With r2SCAN, we obtain for Sc8P3Se4 (No. 12) a colour CIELAB (L*) of 60, a colour CIELAB (a*) of -1, a colour CIELAB (b*) of -2 and a colour CIELAB (C*) of 2. Calculations on LaMgAuP2 (No. 156) with r²SCAN + spin-orbit coupling yield a r2SCAN gap with the coupling of 0.56 eV. Calculations on Pt3In7 (Im-3m) with r2SCAN yield a states at the Fermi level of 0.19 per eV per atom. Calculations on Rh4CuZn5 (No. 123) with r2SCAN yield an elastic constant (C11) of 235 GPa, an elastic constant (C12) of 154 GPa, an elastic constant (C13) of 146 GPa, an elastic constant (C33) of 253 GPa, an elastic constant (C44) of 103 GPa and an elastic constant (C66) of 114 GPa. With r²SCAN+rVV10, we obtain for Ba5In4Po4S7 (No. 44) a mean Bader basin volume (Ba) of 27.9 Å³, a mean Bader basin volume (In) of 21.9 Å³, a mean Bader basin volume (Po) of 46.6 Å³ and a mean Bader basin volume (S) of 33.3 Å³. Calculations on triclinic bikitaite (Li2Al2Si4O11(OH)2·H2O) with HSE06 yield a computed least direct gap of 6.12 eV and a computed band gap with spin-orbit coupling of 6.12 eV. Calculations on TiPtSi (No. 62) with r2SCAN yield a plasma frequency of 1.10 eV, a rms Fermi velocity of 2.28 ×10⁵ m/s, a resistivity times mean free path of 97.7 ×10⁻¹⁶ Ω m², a lowest plasma frequency of 0.92 eV, a highest plasma frequency of 1.24 eV and a resistivity times mean free path along best axis of 78.7 ×10⁻¹⁶ Ω m². With r2SCAN, we obtain for Mn3GaC2 (P63/mmc) a field gradient Vzz (Ga) of -9.98 ×10²¹ V/m², a field gradient's asymmetry (Ga) of 0.00, a quadrupole coupling size (Ga) of 41.3 MHz, a highest NQR line (Ga) of 20.6 MHz, a field gradient Vzz (C) of 0.62 ×10²¹ V/m² and a field gradient's asymmetry (C) of 0.00. With r²SCAN+rVV10, we obtain for SrInSe2 (No. 1) an electron effective mass of 0.30 m_e. Calculations on Ag3Zn2In (No. 59) with r2SCAN yield an absorption of a small sphere in water (400 to 700 nm) of 12 μm²/μm³ and an absorption of a small sphere in water (700 to 1350 nm) of 3.2 μm²/μm³. With r2SCAN, we obtain for Ca4Ag2Au5 (P2/m) a computed band gap of 0.00 eV. With r2SCAN, we obtain for Fe2AgAl3 (No. 123) a bulk modulus of 117 GPa. With r2SCAN, we obtain for Ti2NbAuN (No. 123) a log moment slope with log volume of 2.08 and a hydrostatic bulk modulus of 202 GPa. Calculations on PuHfH4 (P4/mmm) with r2SCAN yield a formation energy of -0.56 eV/atom. With r²SCAN+rVV10 shifted to the HSE06 gap, we obtain for HgUO2(TeO3)2 (C2/m) a refractive index at long wavelengths of 2.03, an electronic permittivity of 4.14, a refractive index at 589 nm of 2.08, a birefringence at long wavelengths of 0.102, a birefringence at 589 nm of 0.101 and a Abbe number of 29. Calculations on ordered Cr3Ga0.5Al0.5 (No. 200) with r2SCAN yield an absorption of a small sphere in water (400 to 700 nm) of 10 μm²/μm³ and an absorption of a small sphere in water (700 to 1350 nm) of 4.6 μm²/μm³. Measurements on SrTi(PO4)2 (phase not stated) find an optical gap of 3.6 eV (UV absorption edge, UV-Vis absorption). Calculations on SrTi(PO4)2 (No. 15) with GW (G0W0@r²SCAN) yield a computed band gap of 5.54 eV. With r2SCAN, we obtain for BaCaZn3 (No. 63) a mean Bader charge (Ba) of 1.16 e, a mean Bader charge (Ca) of 1.31 e and a mean Bader charge (Zn) of -0.82 e. Calculations on TlHgGaF6 (P312) with r2SCAN yield a field gradient Vzz (Tl) of -3.02 ×10²¹ V/m², a field gradient's asymmetry (Tl) of 0.00, a field gradient Vzz (Ga) of 0.59 ×10²¹ V/m², a field gradient's asymmetry (Ga) of 0.00, a quadrupole coupling size (Ga) of 2.43 MHz and a highest NQR line (Ga) of 1.22 MHz. With r2SCAN, we obtain for BaAuGe (P63/mmc) a magnetisation of 0.021 T and a spin polarisation at Fermi level of -18 %. Calculations on CdCrPa2O8 (No. 82) with r2SCAN yield an effective density of valence states at 300 K of 4.5e+20 per cm³, a distance to the next valence band of its spin of 0.17 eV and a distance to the valence top of the other spin of 1.31 eV. Calculations on VMnCoGa (No. 215) with r2SCAN yield a shear modulus of 96.6 GPa, a Young's modulus of 217 GPa, a Poisson ratio of 0.12, a density of 7.92 g/cm³, a hydrostatic bulk modulus of 96.4 GPa and a universal anisotropy index of 0.84. With r2SCAN, we obtain for neptunium disilicide (No. 141) a plasma frequency of 2.86 eV, a rms Fermi velocity of 2.92 ×10⁵ m/s, a resistivity times mean free path of 19.5 ×10⁻¹⁶ Ω m², a lowest plasma frequency of 2.74 eV, a highest plasma frequency of 3.10 eV and a resistivity times mean free path along best axis of 18.4 ×10⁻¹⁶ Ω m². With HSE06, we obtain for NaHgBrF2 (No. 11) a computed band gap of 3.53 eV.